DFT results

V4Ru8GaSi3 (Pmmm) | r²SCAN | theoretical density 9.313 g/cm³ | mean NN distance 2.549 angstrom | a-axis lattice constant 5.918 angstrom | lattice constant b 5.920 angstrom | unit-cell parameter c 5.935 angstrom | Ga–neighbour distance averaged over the 8 closest atoms 2.563 angstrom
MnB3 (C2/m) | r²SCAN | theoretical density 4.879 g/cm³ | mean NN distance 1.798 angstrom | a-axis lattice constant 7.305 angstrom | lattice constant b 2.940 angstrom | unit-cell parameter c 5.926 angstrom | β (conventional cell) 110.8 deg
YAl2InN4 (P2/m) | HSE | theoretical density 6.033 g/cm³ | mean NN distance 2.137 angstrom | a-axis lattice constant 5.346 angstrom | lattice constant b 3.141 angstrom | unit-cell parameter c 5.429 angstrom | β (conventional cell) 108.7 deg
ordered Ta0.5Nb0.5S2 (Pm) | r2SCAN+D3(BJ) | theoretical density 5.732 g/cm³ | mean NN distance 2.458 angstrom | Ta–neighbour distance averaged over the 6 closest atoms 2.466 angstrom | Nb–neighbour distance averaged over the 6 closest atoms 2.473 angstrom
SrCaLaFe3O9 (P3m1) | r²SCAN | theoretical density 5.705 g/cm³ | mean NN distance 2.063 angstrom | a-axis lattice constant 5.414 angstrom | unit-cell parameter c 6.628 angstrom | Sr–neighbour distance averaged over the 12 closest atoms 2.723 angstrom | Ca–neighbour distance averaged over the 12 closest atoms 2.706 angstrom
NbW3 (Immm) | r²SCAN | theoretical density 16.38 g/cm³ | mean NN distance 2.752 angstrom | a-axis lattice constant 3.194 angstrom | lattice constant b 4.521 angstrom | unit-cell parameter c 18.10 angstrom | W–neighbour distance averaged over the 8 closest atoms 2.767 angstrom
Ga2AlInP3As (Cm) | HSE | theoretical density 4.195 g/cm³ | mean NN distance 2.411 angstrom | a-axis lattice constant 7.940 angstrom | lattice constant b 7.950 angstrom | unit-cell parameter c 5.633 angstrom | β (conventional cell) 90.11 deg
TaSb (P2_13) | r²SCAN | theoretical density 12.66 g/cm³ | mean NN distance 2.760 angstrom | a-axis lattice constant 5.416 angstrom | Ta–neighbour distance averaged over the 13 closest atoms 3.098 angstrom
Ta6Mo3W2Co (Immm) | r²SCAN | theoretical density 15.28 g/cm³ | mean NN distance 2.751 angstrom | a-axis lattice constant 4.525 angstrom | lattice constant b 6.379 angstrom | unit-cell parameter c 13.55 angstrom | Mo–neighbour distance averaged over the 8 closest atoms 2.766 angstrom
BaSrBi4S12 (C2/m) | HSE | theoretical density 4.606 g/cm³ | mean NN distance 2.643 angstrom | a-axis lattice constant 15.07 angstrom | lattice constant b 11.57 angstrom | unit-cell parameter c 6.667 angstrom | β (conventional cell) 116.3 deg
V6Pb2O (P-3m1) | r²SCAN | theoretical density 9.290 g/cm³ | mean NN distance 2.201 angstrom | a-axis lattice constant 5.816 angstrom | unit-cell parameter c 4.492 angstrom | average V nearest-neighbor distance 2.014 angstrom
Al2Ga2Se4TeS (P1) | HSE | theoretical density 3.919 g/cm³ | mean NN distance 2.374 angstrom | a-axis lattice constant 7.144 angstrom | lattice constant b 7.150 angstrom | unit-cell parameter c 11.10 angstrom | Ga–neighbour distance averaged over the 4 closest atoms 2.445 angstrom
Rb2Li4Br5Cl (C2) | HSE | theoretical density 3.229 g/cm³ | mean NN distance 2.693 angstrom | a-axis lattice constant 7.092 angstrom | lattice constant b 13.34 angstrom | unit-cell parameter c 7.092 angstrom | β (conventional cell) 103.7 deg
PbSe (Immm) | rev-vdW-DF2 | theoretical density 8.084 g/cm³ | mean NN distance 3.079 angstrom | Pb–neighbour distance averaged over the 3 closest atoms 3.082 angstrom; vs expt.: PbSe (Fm-3m): density 8.1 g/cm³ (300 K)
LaEu2Al6Ge6 (P-31m) | GGA-PBEsol | theoretical density 5.340 g/cm³ | mean NN distance 2.640 angstrom | a-axis lattice constant 7.329 angstrom | unit-cell parameter c 6.956 angstrom | Eu–neighbour distance averaged over the 6 closest atoms 3.045 angstrom | La–neighbour distance averaged over the 6 closest atoms 3.058 angstrom
AlGa3Ge4Se4 (Pm) | r2SCAN+D3(BJ) | theoretical density 4.840 g/cm³ | mean NN distance 2.429 angstrom | a-axis lattice constant 6.685 angstrom | lattice constant b 3.865 angstrom | unit-cell parameter c 11.41 angstrom | β (conventional cell) 101.2 deg
Ti4Mn4VFe3Al4 (P-43m) | r²SCAN (remark: doubtful) | theoretical density 5.464 g/cm³ | mean NN distance 2.613 angstrom | a-axis lattice constant 6.075 angstrom | Fe–neighbour distance averaged over the 8 closest atoms 2.622 angstrom | V–neighbour distance averaged over the 8 closest atoms 2.656 angstrom
LaRh3In4 (Im-3m) | r²SCAN | theoretical density 9.407 g/cm³ | mean NN distance 2.962 angstrom | a-axis lattice constant 6.841 angstrom | Rh–neighbour distance averaged over the 8 closest atoms 2.962 angstrom | La–neighbour distance averaged over the 8 closest atoms 2.962 angstrom
La3GdCd12 (P-6m2) | GGA-PBEsol | theoretical density 8.182 g/cm³ | mean NN distance 3.092 angstrom | a-axis lattice constant 6.767 angstrom | unit-cell parameter c 9.841 angstrom | Gd–neighbour distance averaged over the 12 closest atoms 3.278 angstrom | La–neighbour distance averaged over the 12 closest atoms 3.311 angstrom
Tl2InN3O6 (C2) | r²SCAN | theoretical density 5.669 g/cm³ | mean NN distance 1.646 angstrom | a-axis lattice constant 9.670 angstrom | lattice constant b 5.523 angstrom | unit-cell parameter c 7.258 angstrom | β (conventional cell) 91.03 deg
Cd4O2SeS (I-4) | r²SCAN | theoretical density 5.832 g/cm³ | mean NN distance 2.313 angstrom | a-axis lattice constant 5.561 angstrom | unit-cell parameter c 10.91 angstrom | S–neighbour distance averaged over the 4 closest atoms 2.559 angstrom | Se–neighbour distance averaged over the 4 closest atoms 2.638 angstrom
NiPdPt6Ge4 (Pm) | r²SCAN | theoretical density 14.70 g/cm³ | mean NN distance 2.431 angstrom | a-axis lattice constant 6.584 angstrom | lattice constant b 3.585 angstrom | unit-cell parameter c 7.787 angstrom | β (conventional cell) 91.25 deg
YNbN2O (Ima2) | GGA-PBEsol | theoretical density 6.120 g/cm³ | mean NN distance 2.036 angstrom | a-axis lattice constant 7.770 angstrom | lattice constant b 5.595 angstrom | unit-cell parameter c 5.638 angstrom | Nb–neighbour distance averaged over the 6 closest atoms 2.055 angstrom
WHfS4 (C2/m) | r2SCAN+rVV10 | theoretical density 6.841 g/cm³ | mean NN distance 2.451 angstrom | a-axis lattice constant 13.16 angstrom | lattice constant b 3.402 angstrom | unit-cell parameter c 5.930 angstrom | β (conventional cell) 116.3 deg